Simulation summary

initially bare Cu(110), after adsorbing 5.6 H per nm², 0.72 nm² cell by r²SCAN+rVV10 => broken back-bond count per simulation cell 0.0
amorphous HfO2 with 6.7 OH per nm², after replacing 5.0 OH per nm² by Cl, 1.20 nm² cell by r²SCAN+rVV10 (remark: a rebuilt layer, which a real surface needn't reach; one patch of a glass that a learned potential made) => broken back-bond count per simulation cell 1
N-covered Ir(111) at a coverage of 1.3 N atoms/nm², starting from the clean surface, cell area 0.76 nm² by r²SCAN+rVV10 => broken back-bond count per simulation cell 0.0
initially bare m-ZrO₂(1̄11) after substitution of 1.5 O/nm² by 2 Cl per O removed, cell area 1.33 nm² by r²SCAN+rVV10 => broken back-bond count per simulation cell 0.0
β-Si3N4(0001) with 6.0 F and 6.0 NH per nm², after replacing 2.0 N per nm² by 3 F each, 1.50 nm² cell by r²SCAN+rVV10 (remark: a rebuilt layer, which a real surface needn't reach) => broken back-bond count per simulation cell 3
initially bare Al(111), after adsorbing 3.6 Br per nm², 0.83 nm² cell by r²SCAN+rVV10 => broken back-bond count per simulation cell 0.0
Si(110), with one H on each top Si atom, after adsorbing 3.2 H per nm², 1.25 nm² cell by r²SCAN+rVV10 (remark: a rebuilt layer, which a real surface needn't reach) => broken back-bond count per simulation cell 3
otherwise clean, siloxane-terminated (0001) surface of α-quartz SiO₂ at an adsorbed HF coverage of 7.0 nm⁻², cell area 1.44 nm² by r²SCAN+rVV10 (remark: a rebuilt layer, which a real surface needn't reach) => broken back-bond count per simulation cell 24
α-Al₂O₃(0001) (initially bare) at a coverage of 5.1 HBr/nm², cell area 1.37 nm² by r²SCAN+rVV10 => broken back-bond count per simulation cell 0.0
a rearranged form of amorphous InGaZnO4 with OH, after replacing 6.9 OH per nm² by F, 1.16 nm² cell by r²SCAN+rVV10 (remark: one patch of a glass that a learned potential made) => broken back-bond count per simulation cell 0.0
initially bare MgO(100), after adsorbing 0.7 HCl per nm², 1.41 nm² cell by r²SCAN+rVV10 => broken back-bond count per simulation cell 0.0
4H-SiC(0001), with one H on each top Si atom, after replacing 12.2 H per nm² by F, cell area 0.98 nm² by r²SCAN+rVV10 (remark: a rebuilt layer, which a real surface needn't reach; on the hexagonally stacked one of this polytype's two terraces) => broken back-bond count per simulation cell 12
Cl-covered Mo(100) at a coverage of 7.6 Cl atoms/nm², starting from the clean surface, cell area 0.79 nm² by r²SCAN+rVV10 (remark: r2SCAN+rVV10's magnetism here may be an artefact) => broken back-bond count per simulation cell 0.0
hydroxylated anatase TiO2(001), with 4.7 terminal OH per nm², after replacing 1.6 OH per nm² by Br, 1.28 nm² cell by r²SCAN+rVV10 (remark: a rebuilt layer, which a real surface needn't reach) => broken back-bond count per simulation cell 1
AlN(101̄0), starting from the clean surface, with 2.2 N per nm² each exchanged for 3 Cl, cell area 0.93 nm² by r²SCAN+rVV10 => broken back-bond count per simulation cell 0.0
Cl/c-TaN(100) (cubic phase) with 15.6 Cl atoms nm⁻² adsorbed on the originally clean surface, cell area 0.77 nm² by r²SCAN+rVV10 (remark: a rebuilt layer, which a real surface needn't reach; r2SCAN+rVV10's magnetism here may be an artefact; the slab may be too thin; the starting surface has a lower form) => broken back-bond count per simulation cell 16
initially bare GaN(10-10), after adsorbing 6.1 F per nm², 0.99 nm² cell by r²SCAN+rVV10 (remark: a rebuilt layer, which a real surface needn't reach) => broken back-bond count per simulation cell 6
Br-covered Ru(0001) at a coverage of 5.3 Br atoms/nm², starting from the clean surface, cell area 0.76 nm² by r²SCAN+rVV10 => broken back-bond count per simulation cell 0.0
hydroxylated β-Ga₂O₃(010) slab with terminal and bridging OH densities of 5.8 and 5.8 nm⁻², respectively, plus 5.8 adsorbed HCl per nm², cell area 1.37 nm² by r²SCAN+rVV10 (remark: a rebuilt layer, which a real surface needn't reach) => broken back-bond count per simulation cell 6
hydroxylated bixbyite In₂O₃(111) with a bridging OH coverage of 3.4 per nm², in which 1.1 OH per nm² have been replaced by Cl, cell area 1.78 nm² by r²SCAN+rVV10 => broken back-bond count per simulation cell 0.0
H-covered Ni(111) at a coverage of 28.9 H atoms/nm², starting from the clean surface, cell area 0.62 nm² by r²SCAN+rVV10 => broken back-bond count per simulation cell 0.0
hydroxylated rutile SnO2(110), with 4.7 terminal OH and 4.7 bridging OH per nm², after replacing 0.8 OH per nm² by F, 1.29 nm² cell by r²SCAN+rVV10 (remark: sensitive to the slab's thickness) => broken back-bond count per simulation cell 0.0
Cl-covered Pd(110) at a coverage of 18.7 Cl atoms/nm², starting from the clean surface, cell area 0.86 nm² by r²SCAN+rVV10 (remark: a rebuilt layer, which a real surface needn't reach; its electronic state is in doubt; r2SCAN+rVV10's magnetism here may be an artefact) => broken back-bond count per simulation cell 44
Si₀.₅Ge₀.₅(100)-(2×1) with one H on each dimer atom, after exchanging 3.3 H per nm² for Br, cell area 1.23 nm² by r²SCAN+rVV10 (remark: one random arrangement of the alloy) => broken back-bond count per simulation cell 0.0
clean InP(110) surface after uptake of 4.1 H atoms/nm², cell area 1.47 nm² by r²SCAN+rVV10 => broken back-bond count per simulation cell 0.0
O-covered Rh(100) at a coverage of 10.5 O atoms/nm², starting from the clean surface, cell area 1.15 nm² by r²SCAN+rVV10 (remark: a rebuilt layer, which a real surface needn't reach; its electronic state is in doubt) => broken back-bond count per simulation cell 16